Si on C's site near the interface of SiO2 on 4H-SiC(11-20), 2.0 Å into the 4H-SiC from interface 2, at a site bonded to 4 Si by HISS (remark: one site in one model; shallow levels aren't counted; includes a wider rearrangement of the stack; its depth differs with its charge) → stable charge state in the p-type limit (E_F at the top of the 4H-SiC valence band) 2 e, q at E_F = E_CBM (4H-SiC) 0.00 e